DFT results

the reaction Ru(chd)(CO)3* + O* → Ru(cyclo[CH2CHCHCHCHCH])(CO)3* + OH* on Ru(10-15), chd: 1,3-cyclohexadiene; RPBE//rev-vdW-DF2 (remark: this method puts whole depositions too far uphill); ΔrE for separately adsorbed species: -0.43 eV